Calculated properties

Q: What does DFT (PBEsol) give for Mn4Ga4AlIn3 (space group No. 44) (remark: not the ground state)?
A: The enthalpy of mixing ΔH_mix from the Amm2 end members MnGaAl and MnGaIn is 14.61 meV/atom, the VRH Poisson's ratio is 0.222, the longitudinal wave speed cL in a polycrystal is 4.917 km/s, the transverse acoustic velocity vT in polycrystalline form is 2.940 km/s and the elastic Debye temperature θD is 375.4 K.